- Si4C3Ge [Pmm2], external pressure of 12 GPa: HSE density of states within about 0.2 eV of the Fermi level 0.086 states/eV per atom
- CoNiSi2 [P4mm], using the PtNiSi2 cell parameters: r²SCAN density of states within about 0.2 eV of the Fermi level 0.446 states/eV per atom, mean Fermi velocity 2.913 10⁵ m/s, spin polarisation near the Fermi level -40.57 %, largest spin moment on one atom 1.067 μB, Drude plasma energy (mean over directions) 3.877 eV, Drude plasma energy (in the basal plane) 3.684 eV